Computed values

crystal	case	method	remark	result
hydroxylated (0001) slab of wurtzite ZnO (bridging OH: 5.6 nm⁻²)	surface O atom (bonded to H and 2 Zn; donating an H bond to O; 0.2 Å above the adsorbate-free surface's top heavy atom; one of 2 alike) beside the adsorbed product of the step O-ZnEt* + H2O → O-Zn(OH)* + C2H6 (earlier: ZnEt2 binds at O-H and loses Et as C2H6), 0.92 nm⁻² coverage	r2SCAN on r2SCAN+rVV10 geometries	the slab has an unscreened polarization field; the product may have lower forms	Bader atomic charge q(O) in the electronic ground state -1.32 e; Q_Bader of O (final state, incl. core-hole charge) -0.82 e; highest minus lowest initial-state O 1s core-level shift (CLS) among like atoms 0.25 eV
a free-standing (100) film of 4 cation layers cut from antipolar orthorhombic (Pbca) HfO2	indexed on a 10.0 × 5.2 × 5.0 Å cell, bare	r2SCAN+rVV10	not checked against measurements	bulk energy difference ΔE, parent phase minus monoclinic (P21/c) phase 24.0 meV per cation
isolated neutral C–Ge atom pair	for the lowest-energy unrestricted determinant found	scalar-relativistic r2SCAN	-	S² expectation value at an internuclear distance of 0.4 Å 0.00; S² expectation value at an internuclear distance of 0.45 Å 0.00; S² expectation value at an internuclear distance of 0.5 Å 0.00; S² expectation value at an internuclear distance of 0.6 Å 0.00; S² expectation value at an internuclear distance of 0.7 Å 0.00; S² expectation value at an internuclear distance of 0.8 Å 0.00
bare, unpassivated (0001) surface of the α polymorph of Al2O3	I atom (in HfI3; bonded to Hf, and to Al of the surface; one of 3 alike) of reacted HfI4 (split into HfI3 (on Al and O) and I (on Al)), 0.73 nm⁻² coverage	HSE06 ΔSCF on r2SCAN+rVV10 geometries	not checked against measurements; other products may be lower	chemical shift ΔE_b of the iodine 3d5/2 binding energy relative to iodine bonded to hafnium in HfI4 vapour -0.63 eV
initially clean RuAl(110) after adsorption of 4.0 F atoms per nm²	reaction 1/2 F2(g) → F(surface), lateral cell area of 1.00 nm²	rev-vdW-DF2//r2SCAN+rVV10	r2SCAN+rVV10 missed its lab check; a rebuilt layer, which a real surface needn't reach; r2SCAN+rVV10's magnetism here may be an artefact	ΔE_r averaged over coverage from 0 to this value -3.75 eV; mean ΔE_rxn from 1.0 nm⁻² up to this coverage -3.83 eV
amorphous In-Ga-Zn oxide (In:Ga:Zn = 1:2:1)	Ga atom (bonded to 5 O; 3.61 Å from the defect) at an O vacancy holding one H (charge +1; as H on metal; the missing O was bonded to 1 Ga and 3 Zn; nearest metals Zn at 1.7 Å, Zn at 1.9 Å, Zn at 2.1 Å, Ga at 2.7 Å and In at 3.5 Å)	HSE06 on r2SCAN geometries	such values missed their lab check; a learned potential made the glass	quadrupole interaction constant C_Q of the ⁷¹Ga nucleus 10.4 MHz
Ti(C6H6)2(g) + 2 SiCl4(g) + 4 H2(g) → TiSi2(s) + 2 C6H6(g) + 8 HCl(g)	-	CCSD(T) with measured sublimation enthalpies and rev-vdW-DF2's formation energy of the solid	-	ΔH_298K for the reaction 4.23 eV
α-cristobalite SiO2(101) with 4.9 single Si-OH groups per nm²	reaction O-H* + SiPh(OMe)3 → O-SiPh(OMe)2* + MeOH (first ligand exchange), 1.63 nm² slab cell	rev-vdW-DF2//r2SCAN+rVV10	r2SCAN+rVV10 missed its lab check on barriers; a higher saddle may lie on the way	transition-state energy relative to the adsorbed state 1.11 eV; E_TS relative to separated reactants 0.04 eV; reverse barrier from the adsorbed products 1.01 eV; overall reaction barrier, maximum energy rise from any state to a subsequent state, including product desorption 1.11 eV